* amorphous SiO2 with 4.1 OH per nm², reaction O-H* + SiH3Cl → O-SiH3* + HCl (first ligand exchange), 1.45 nm² cell: transition-state theory on r2SCAN+rVV10 (remark: this method missed its lab check on barriers; one patch of a glass that a learned potential made) log10 of the rate constant (s⁻¹) for reaction from the adsorbed state at 300 °C 2.6, log10 of the rate constant (s⁻¹) for reaction from the adsorbed state at 400 °C 3.8